Simulation summary

one O2 molecule on free-standing single-layer 1H-MoS2 with two S atoms removed, one from each face, from the closest possible pair of sites was studied in r2SCAN+rVV10 (remark: r2SCAN+rVV10 missed its lab check on the few such cases measured; the molecule can also react with the sheet), where its E_ad at the equilibrium physisorption distance (negative means bound) equals -0.166 eV.
Within rev-vdW-DF2//r2SCAN+rVV10, the reaction InCH3(g) → InCH3* (adsorption of a growth species) on clean (110) AlAs (1.36 nm² supercell) (remark: not checked against measurements) is found to have an adsorption energy (negative if bound) of -1.70 eV.